DFT results

Task: estimate the r2SCAN-D4//ωB97X-D3(BJ) result for the gas-phase dissociative ionization e⁻ + B(vinyl)Cl2 → B(vinyl)Cl⁺ + Cl + 2 e⁻ (remark: not checked against measurements).
Answer: thermochemical threshold energy at 0 K 11.86 eV

Task: estimate the r2SCAN result for Ga-doped polar orthorhombic ZrO2 (Pca2₁) with Ga on 6.25% of cation sites and charge-compensating vacancies on 1.56% of O sites ((111) film, equibiaxial strain 0%, one SQS realization, cell contents Zr30Ga2O63) (remark: not checked against measurements).
Answer: lattice constant a 5.285 Å, lattice constant b 5.059 Å and lattice constant c 5.085 Å